formula & space group & case & theory & remark & result \\
\hline
β-Si3N4 & P63/m & Ti on Si's site, net spin 1 μB at charge -1 and 2 μB at charge -2 & HSE06 & such barriers missed their lab check, and real ones can be far lower & classical electron-capture energy barrier from the crossing of the configuration-coordinate curves, initial charge -1 0.04 eV; Eb (Marcus), electron capture, q = -1 0.04 eV \\
monoclinic HfO2 & P21/c & interstitial C, net spin 1 μB at charge +3 and 0 μB at charge +2, in a metastable form at charge +2 & DD-r2SCAN & one charge is never the lowest (negative U); such barriers missed their lab check, and real ones can be far lower & classical electron-capture energy barrier from the crossing of the configuration-coordinate curves, initial charge +3 0.65 eV; Eb (Marcus), electron capture, q = +3 0.38 eV \\
monoclinic zirconia & - & Si on the Zr site, spin-polarized, total moment 1 μB at charge state +1 and 0 μB at charge state 0, not the lowest-energy structure but a metastable one at charge state +1 & r2SCAN & the host also self-traps holes; from an extrapolated curve; such barriers missed their lab check, and real ones can be far lower & classical activation energy for hole capture at charge 0, from the CC diagram 0.25 eV; non-radiative hole-capture barrier by Marcus theory, starting from charge state 0 0.27 eV \\
4H-silicon carbide & - & complex formed by the C vacancy and Ti on the Si site, hk configuration, C(h) and Si(k) sites, total magnetic moment 0 μ_B for q = +2 and 1 μ_B for q = +1 & HSE06 & from an extrapolated curve; such barriers missed their lab check, and real ones can be far lower & classical electron-capture energy barrier from the crossing of the configuration-coordinate curves, initial charge +2 2.10 eV \\